Q: What does GW (G0W0@LDA) give for Ca2MgTe3 (P-3m1, trigonal)?
A: The calculated minimum direct band gap is 3.281 eV.

Q: What does AM05 give for Pb2Hg2S3Se (R-3m, rhombohedral)?
A: The electronic density of states near the Fermi level (within about 0.2 eV) is 0.100 states/eV per atom.